DFT results

Formula, Symmetry, Case, Theory, Remark, CBM effective mass [m_e]
Sn2GeSiO8, Cmmm, uniaxial strain ∥ [010]: -0.75%, DFT (PBEsol), doubtful: the differences between the cells may be largely numerical noise or rounding, 0.23
Ba3HfTi2O9, P4/mmm, -, r2SCAN meta-GGA, -, 0.69
AlGaP2Se8, C2, -, DFT (PBEsol), -, 0.57
RbGeI3, P21/m, -, DFT (PBEsol), -, 0.49
MgZn2O3, C2/m, uniaxial strain ∥ [100]: +0.8%, DFT (PBEsol), -, 0.23
perovskite MgGeO3, -, uniaxial strain ∥ [001]: +3%, mBJ, -, 0.46
ordered Ga0.5Al1.5O3, Cm, biaxially strained by -0.75% in the (001) plane, DFT (PBEsol), -, 0.35
Sc2InB2N5, R-3m, -, DFT (PBEsol), -, 0.36